With DFT (LDA), we obtain for MgSSeZn (space group Cc) (remark: doubtful: it includes the strain energy of another functional's geometry) an energy relative to the composition-weighted average of MgZnSe2 and MgZnS2 in their I-42d forms of 3.815 meV/atom. With hybrid DFT (HSE06), we obtain for Mg2SSe3Zn2 (space group C2) (remark: doubtful: it includes the strain energy of another functional's geometry) an energy relative to the composition-weighted average of MgZnSe2 and MgZnS2 in their I-42d forms of 4.140 meV/atom. Calculations on Mg2S3SeZn2 (space group C2) with hybrid DFT (HSE06) (remark: doubtful: it includes the strain energy of another functional's geometry) yield an energy relative to the composition-weighted average of MgZnSe2 and MgZnS2 in their I-42d forms of 4.679 meV/atom.